First-principles data

[r2SCAN ΔSCF on r2SCAN+rVV10 geometries] gaseous dimanganese decacarbonyl (Mn2(CO)10), Mn atom (bonded to 5 C and Mn; one of 2 alike), single molecule in vacuum (remark: its lab check passed, but lacked some of these elements; less sure for a transition metal in a compound): core-level Mn 2p3/2 binding-energy shift (relative to Mn bonded to 8 C in gaseous Mn(MeCp)(CO)3) = 0.81 eV, initial-state part of the Mn 2p3/2 shift (relative to Mn bonded to 8 C in gaseous Mn(MeCp)(CO)3) = 1.12 eV, final-state (screening) part of the Mn 2p3/2 shift (relative to Mn bonded to 8 C in gaseous Mn(MeCp)(CO)3) = -0.31 eV